Substitutional Ru on the Be site (Ru$_{Be}$) in wurtzite beryllium oxide (12.5% Ru) was studied in PBEsol+DMFT, where its long-time d-shell moment in the paramagnet (maximum over sites) equals 0.000 μB and its max. instantaneous d moment equals 0.840 μB.
Within DFT-HSE06, the (0 0 1) surface of tetragonal CaLaSe$_2$ in I4$_1$/amd (8.9 Å film) (remark: doubtful: the k-mesh, or the interpolation on it, may be too coarse) is found to have a near-Fermi-level density of states (DOS, window half-width ≈ 0.2 eV) of 0.237 states/eV per atom.
The (11-20) surface of trigonal ordered Ga$_{0.75}$Al$_{0.25}$As in P3m1 (8.0 Å film) was studied in DFT-r2SCAN, where its electron affinity (EA) equals 3.77 eV.
Na3LiMn2Br4Cl4 in Pm was studied in DFT-HSE06, where its Voigt–Reuss–Hill shear modulus equals 9.17 GPa, its polycrystalline Young's modulus (Hill) equals 23.17 GPa, its maximum spin magnetic moment on a single atom equals 4.634 μB, its energy relative to the composition-weighted average of Li$_2$MnBr$_2$Cl$_2$ and Na$_2$MnBr$_2$Cl$_2$ in their Pmm2 forms equals 3.163 meV/atom, its Poisson's ratio (Hill) equals 0.264 and its aggregate compressional wave velocity V$_P$ equals 3.110 km s⁻¹.
Within DFT-PBEsol, the (0 1 0) surface of monoclinic Zr$_2$IrZn in P2$_1$/m (4.3 Å film) is found to have a near-Fermi-level density of states (DOS, window half-width ≈ 0.2 eV) of 0.906 states/eV per atom.
orthorhombic Pd$_6$AgAlGa in Fmm2 was studied in MACE-MPA-0 (machine-learned potential), where its ΔH$_f$ equals -0.47 eV per atom.
Within r2SCAN+rVV10, Sc3RuPd2 in P4/mmm is found to have a near-Fermi-level density of states (DOS, window half-width ≈ 0.2 eV) of 0.517 states/eV per atom.
Within DFT-r2SCAN, substitutional P on the N site (P$_{N}$) in rhombohedral Ti$_5$C$_4$N in R-3m (1 in 4) is found to have a length of lattice vector a of 3.080 Å, a unit-cell parameter c of 37.59 Å, a mean dopant–neighbour distance over the 6 closest atoms of 2.312 Å and a volumetric strain based on volume per atom of 2.912 %.
The (11-20) surface of TiVC2 in P63/mmc (4.5 Å film) was studied in HSEsol (remark: doubtful: it includes the strain energy of another functional's geometry), where its specific surface energy equals 3.61 J/m2.
Within DFT-HSE06, tetragonal Y$_3$Zn$_2$Ga in P4/mmm is found to have a calculated E$_{gap}$ of 0.00 eV.
Within PET-OMat-S (machine-learned potential), substitutional Re on the W site (Re$_{W}$) in monoclinic tungsten diarsenide in C2/m (1 in 12) is found to have a substitutional energy of 0.43 eV.
The (0 0 1) surface of rock-salt scandium arsenide (8.1 Å film) was studied in DFT (LDA) (remark: doubtful: it includes the strain energy of another functional's geometry), where its specific surface energy equals 0.92 J/m2.